DFT results

Within DFT-r2SCAN, the point defect Re_Al in zincblende AlP (space group F-43m) (remark: the spin is unsure) is found to have an unpaired electron count at charge +2 of 2, an unpaired electron count at charge +1 of 1, an unpaired electron count at charge 0 of 0.0, a m_loc(Re), q = +2, PAW-sphere projection of 1.38 μB and a m_loc(Re), q = +1, PAW-sphere projection of 0.73 μB.

A surface S atom (bonded to Zn, and to W of the adsorbate; accepting 2 H bonds from S; 0.2 Å below the adsorbate-free surface's top heavy atom) beside the adsorbed product of the step S-H* + WF6 → S-WF5* + HF on zinc-blende ZnS(110), with one H2S for each top Zn, a third of them split into SH and H (coverage 0.82 per nm²) was studied in r2SCAN+rVV10 (remark: the surface is metastable, as it has a lower form; the product may have lower forms), where its r(S-Zn) equals 2.35 angstrom, its S–W(ads) bond length equals 2.26 angstrom and its min. accepted H-bond length (H···A, donor S) equals 2.48 angstrom.

Within transition-state theory on RPBE with PBEsol's prefactor, a Ru(0001) B step with a triangular microfacet, Sn at every third edge position and a single Ru adatom at it (remark: the same calculation in r2SCAN+rVV10 missed its lab check on barriers; functionals disagree on its spin; the added element's arrangement is assumed) is found to have a hopping rate per path along the step edge, at its foot, at 25 °C of 1.8e-05 s⁻¹, a hopping rate per path along the step edge, at its foot, at 100 °C of 0.047 s⁻¹, a hopping rate per path along the step edge, at its foot, at 250 °C of 370 s⁻¹ and a hopping rate per path along the step edge, at its foot, at 400 °C of 55000 s⁻¹.

Within HSE06 on r2SCAN+rVV10 geometries, antipolar orthorhombic (Pbca) HfO2 with La on 12.5% of the cation sites and compensating vacancies on 3.12% of the O sites, with the dopants filling adjacent cation planes in turn, normal to the polar phase's b axis (stress-free, Hf28La4O62 cell) (remark: not checked against measurements) is found to have a theoretical energy band gap (counting any defect levels) of 4.90 eV.

Within TASK, oxygen vacancy near the a-ZrO2/a-Al2O3 interface (layer: amorphous Al2O3, distance from interface 1: 4.1 Å, bonded atoms: 3 Al) (remark: one site in one model; includes a wider rearrangement of the stack; not converged with the cell's size; the same calculation in HSE06 missed its lab check) is found to have a +1/0 trap level above the valence band edge of amorphous ZrO2 of 3.93 eV.

Within PBEsol on r2SCAN geometries, the point defect Mg_i in Mo2N (space group I4_1/amd) (remark: not checked against measurements; the host's order may not be its lowest; the perfect host can distort, which makes this less sure) is found to have a solution energy of Mg relative to bulk Mg of 5.90 eV.

A Ga atom (bonded to 5 O at 1.87 to 2.00 Å) in amorphous 1:4:1 indium-gallium-zinc oxide (pristine, quenched model 6) was studied in r2SCAN with semicore states (remark: such values missed their lab check; a learned potential made the glass), where its ⁷¹Ga quadrupole coupling C_Q (eQV_zz/h) equals 10.3 MHz.

The Li_Ga-V_N complex in wurtzite GaN (space group P6_3mc) (in the q = -1 charge state) was studied in DFT-r2SCAN (remark: the vacancy's electrons may be shared out unevenly), where its Bader charge on a single N atom at 4.1 Å from the defect centre equals -1.61 e.

CH3CH2I adsorbed on Cl-precovered Mo(110) with 8.9 Cl atoms per nm² (1.12 nm² of surface per periodic cell) was studied in rev-vdW-DF2, where its sum of net atomic Bader charges over the adsorbate equals 0.02 e, its ΔWF on adsorption equals -0.05 eV and its harmonic ν_max of the adsorbate equals 3065 cm^-1.

Within DFT-r2SCAN, the point defect Zr_Nb in NbSi2 (space group P6_222) (remark: not checked against measurements) is found to have a heat of solution of zirconium (references: bulk Zr and bulk Nb) of 0.18 eV.

Within PBE0-D3(BJ)//ωB97X-D3(BJ), the ligand-exchange pathway from HfHF3 + BH3 to HfH2F2 + BH2F in the gas phase (remark: not checked against measurements) is found to have a ΔH of reaction at 298 K of 78.9 kJ/mol.

a single silicon adatom supported on monolayer ZrS2 in the 1T phase was studied in r2SCAN+rVV10 (remark: may depend on the cell and k-mesh), where its nearest S neighbor distance in the transition-state geometry of the most favorable hop equals 2.23 angstrom, its transition-state height above the clean surface's topmost atom, for the lowest-barrier hop equals 1.33 angstrom, its Bader charge at the transition state for the most favourable hop equals 1.31 e and its adatom spin moment magnitude (Hirshfeld) at the lowest-barrier hopping saddle point equals 0.00 μB.

Within HISS, Ga on Si's site next to Zr on Si's site in α-quartz SiO2 (space group P3221) (net spin 1 μB at charge 0 and 0 μB at charge -1) (remark: the pair isn't bound at some charges) is found to have an offset ΔQ of the potential energy curve minima for charge states 0 and -1 of 4.29 amu^½ Å and a maximum atomic displacement between charge states 0 and -1 of 0.39 angstrom.

Within DFT-PBEsol, the Ni_Ti substitutional defect at the (131) twin boundary in C54-type TiSi2 (one solute atom per 0.73 nm², Miller indices for the setting with short a, intermediate b and long c) (remark: not checked against measurements) is found to have a free-surface minus interface segregation energy per solute atom (Rice-Wang, negative = embrittling), with the most stable site on either fracture surface of -1.29 eV.

Within HSE06 on r2SCAN geometries, a Ga atom (bonded to 4 O and 1 H; to 4 O without the defect; 1.89 Å from the defect) at an O vacancy holding one H (charge +1; as H on metal; the missing O was bonded to 3 Ga; nearest metals Ga at 1.9 Å, Ga at 1.9 Å, Ga at 2.6 Å, In at 3.2 Å and Ga at 3.3 Å) in amorphous In-Ga oxide (In:Ga = 1:2) (remark: such values missed their lab check; a learned potential made the glass) is found to have a ⁷¹Ga quadrupole coupling C_Q (eQV_zz/h) of 31.0 MHz.

an O vacancy near the interface of orthorhombic HfO2(100) on amorphous SiO2 (2.1 Å into the amorphous SiO2 from interface 2, at a site bonded to 2 Si) was studied in DFT-HSE06 (remark: one site in one model), where its integrated spin density in charge state +1 equals 1 μB, its shortest Si-Si distance across the vacancy in charge state +1 equals 2.82 angstrom and its largest local magnetic moment by Hirshfeld analysis, on Si, charge state +1 equals 0.33 μB.